Calculated properties

Task: estimate the DFT-r2SCAN result for FeRhAs4 in P2/m.
Answer: formation energy from the elements -0.3 eV/atom

Task: estimate the DFT-r2SCAN result for orthorhombic FeH2MnO4 in Pmn21.
Answer: formation energy from the elements -1.6 eV/atom

Task: estimate the DFT-r2SCAN result for tetragonal AlMo2Nb in P42/mmc.
Answer: formation energy from the elements -0.3 eV/atom

Task: estimate the DFT-r2SCAN result for LiMg2PS in R3m.
Answer: formation energy from the elements -1.1 eV/atom

Task: estimate the r²SCAN+rVV10 result for tetragonal I4MnO2Y2 in P-4m2.
Answer: formation energy from the elements -2.3 eV/atom

Task: estimate the r²SCAN+rVV10 result for Bi2AlSe2BrCl4 in P-1.
Answer: formation energy from the elements -1.2 eV/atom

Task: estimate the r²SCAN+rVV10 result for BaCu2ThSe4 in Cm.
Answer: formation energy from the elements -1.4 eV/atom

Q: What does r²SCAN+rVV10 give for monoclinic HO3U in Cm?
A: The formation energy from the elements is -2.7 eV/atom.

Task: estimate the DFT-PBEsol result for orthorhombic silver bismuth telluride (AgBiTe2) in Pnma.
Answer: formation energy from the elements -0.1 eV/atom

Task: estimate the DFT-r2SCAN result for hexagonal CaPt2 in P63/mmc.
Answer: formation energy from the elements -1.0 eV/atom

Q: What does DFT-PBE give for triclinic CuGe4Ho2O12 in P-1?
A: The formation energy from the elements is -2.1 eV/atom.

Q: What does DFT-r2SCAN give for tetragonal Au3Mn4Y in P4/nmm?
A: The formation energy from the elements is -0.4 eV/atom.

Q: What does DFT-r2SCAN give for rhombohedral Co3MgSiY in R3?
A: The formation energy from the elements is -0.2 eV/atom.

Measurements on Cr2O3 (trigonal, R-3c) find a formation enthalpy of -1141 kJ/mol.
Task: estimate the r²SCAN+U result for hexagonal chromium(III) oxide (Cr2O3) in P6322.
Answer: formation energy from the elements -2.2 eV/atom

Q: What does DFT-HSE06 give for K2LiCoH6 in Fm-3m?
A: The formation energy from the elements is -0.3 eV/atom.

Task: estimate the DFT-r2SCAN result for monoclinic CaEu4N3 in C2/m.
Answer: formation energy from the elements -1.0 eV/atom

Q: What does DFT-r2SCAN give for Th3CoIr2Ga3 in P-62m (no spin)?
A: The formation energy from the elements is -0.8 eV/atom.

As measured, CdSiAs2 (I-42d) has a formation enthalpy of -74.5 kJ/mol.
Q: What does r²SCAN+rVV10 give for tetragonal cadmium silicon arsenide (CdSiAs2) in P-4m2?
A: The formation energy from the elements is -0.1 eV/atom.

Q: What does DFT-r2SCAN give for monoclinic C2EuO6Sr in Pm?
A: The formation energy from the elements is -2.4 eV/atom.

Task: estimate the DFT-r2SCAN result for TaOsIr in P63/mmc.
Answer: formation energy from the elements -0.4 eV/atom

Task: estimate the DFT-r2SCAN result for triclinic BeO5SrY2 in P-1.
Answer: formation energy from the elements -3.4 eV/atom

Q: What does DFT-r2SCAN give for PtGaAl in Cmce?
A: The formation energy from the elements is -0.8 eV/atom.

Q: What does DFT-r2SCAN give for Mn2O4V spinel?
A: The formation energy from the elements is -2.2 eV/atom.

Q: What does r²SCAN+rVV10 give for Na2TcO3 in C2/m?
A: The formation energy from the elements is -1.8 eV/atom.

Q: What does PBE+U give for rhombohedral AlCo2Fe3O8 in R3m?
A: The formation energy from the elements is -1.8 eV/atom.

Task: estimate the DFT-PBE result for hexagonal N4Si2W in P63/mmc.
Answer: formation energy from the elements -0.9 eV/atom

Experimentally, MoSi2 (I4/mmm) has a formation enthalpy of -134 kJ/mol (298 K).
Task: estimate the DFT-PBE result for orthorhombic molybdenum disilicide (MoSi2) in F222.
Answer: formation energy from the elements -0.5 eV/atom

Q: What does DFT-r2SCAN give for orthorhombic Ni4SiTh in Cmmm?
A: The formation energy from the elements is -0.6 eV/atom.

Task: estimate the r²SCAN+rVV10 result for tetragonal Bi2IO4Sm in P4/mmm.
Answer: formation energy from the elements -2.1 eV/atom

Q: What does r²SCAN+U give for orthorhombic Ag2F7FeNi in Imma?
A: The formation energy from the elements is -2.0 eV/atom.

Q: What does DFT-r2SCAN give for rhombohedral AlF9H3Y in R3?
A: The formation energy from the elements is -3.0 eV/atom.

Task: estimate the r²SCAN+U result for rhombohedral F6GaMgNa in R3.
Answer: formation energy from the elements -3.3 eV/atom